Computed values

With HSE06, we obtain for Ca2As3PN8 in P1 (remark: doubtful: it includes the strain energy of another functional's geometry) a ΔH_mix relative to CaP2N4 (Cc) and CaAs2N4 (Cc) of 11.12 meV atom⁻¹.

With r²SCAN+D4, we obtain for Ca2AsP3N8 in P1 (remark: doubtful: it includes the strain energy of another functional's geometry) a ΔH_mix relative to CaP2N4 (Cc) and CaAs2N4 (Cc) of 9.588 meV atom⁻¹.